Computed values

PBE run on WSiC2 [#186], Nb_W, 1 in every 8 substituted finished: length of lattice vector a = 3.121 angstrom, c-axis lattice parameter = 11.25 angstrom, doped-site bond distance d_avg, averaged over the 4 nearest neighbours = 2.131 angstrom, ΔV_atom/V_atom = 0.746 %
PBEsol run on AgO [#131], v_O^0, O-rich case, periodic cell with 32 atoms finished: formation energy E_f = 0.80 eV
LDA run on In4GaAs2Sb3 [Cm], Pb substituting for In (site 3 of 4), 1 in 12 (remark: doubtful: it includes the strain energy of another functional's geometry) finished: ΔE_sub = 0.81 eV
HSE03 run on (11-20) ordered Cd0.5Hg0.5S0.5Se0.5 surface [#160], slab thickness = 4.2 Å finished: calculated Eg = 2.20 eV
PET-OMat-S (machine-learned potential) run on BN, sheet finished: average two-dimensional elastic modulus E2D = 270.9 N/m
PBE run on PdSbSe [P213], (001) surface, 6.3 Å film finished: ionization potential = 4.73 eV
LDA run on HfMoCN [P3m1], (11-20) surface, 8.8 Å film finished: ⟨dNN⟩ = 2.092 angstrom, distance between the top and bottom atomic planes of the slab = 7.541 angstrom, minimum interatomic distance = 1.974 angstrom
HSE06@PBE run on wurtzite MgSe [P63mc], (11-20) surface, 8.4 Å film finished: calculated Eg = 3.80 eV [experimental value: bulk MgSe (zinc blende, F-43m): band gap = 4.05 eV (300 K)]